DFT results

BiMg2GaS5 (P3m1, #156), gap: HSE06, wavelength: 500, thickness: 500 by an independent-particle absorption spectrum (r²SCAN, shifted to HSE06's gap) => computed height of the onset of absorption above the band gap 0.44 eV, refractive index at 500 nm 2.89, birefringence at 500 nm 0.046
FeVO3 (R-3, #148), gap: HSE06, wavelength: 589, thickness: 500 by an independent-particle absorption spectrum (r²SCAN+U, shifted to HSE06's gap) => computed height of the onset of absorption above the band gap 0.23 eV, spread of the onset of absorption between polarisations 0.13 eV, absorption coefficient at 589 nm 7.22 per μm, limiting solar efficiency of a film 500 nm thick 21.7 %, refractive index at 589 nm 3.47, birefringence at 589 nm 0.223